DFT results

When Cd substituting for Au (Cd(Au)) in AuLiP2 in #12 (1 out of 12) is calculated with MACE-MPA-0 (machine-learned potential), the substitution energy is 0.58 eV.
We ran PET-MAD-S 1.6 (machine-learned potential) on Pb substituting for In (Pb(In)) (site 6 of 6) in In6P2AsSb3 in #25 (1 out of 12) and found that its substitution energy is 1.06 eV.
When Pd substituting for Nb (Pd(Nb)) (site 2 of 2) in niobium diselenide in #194 (1 out of 16) is calculated with r2SCAN+SOC (remark: doubtful: it includes the strain energy of another functional's geometry), the substitution energy is 2.17 eV.
We ran r2SCAN+SOC on Ta substituting for Al (Ta(Al)) in NiAs-type aluminum arsenide (1 out of 18) (remark: doubtful: it includes the strain energy of another functional's geometry) and found that its substitution energy is 0.34 eV.